{"formula": "monoclinic Ce1 La1 Rb2 Te4", "sg": "P2/m, #10", "xc": "r2SCAN+rVV10", "number of 4p electrons per rubidium atom in filled states": 6.0, "centre of gravity of the occupied Rb 4p states with respect to the top of the valence band [eV]": -11.50, "number of 5d electrons per lanthanum atom in filled states": 1.8, "number of 4f electrons per lanthanum atom in filled states": 0.2, "centre of gravity of the occupied La 4f states with respect to the top of the valence band [eV]": -1.45, "number of 5d electrons per cerium atom in filled states": 1.7}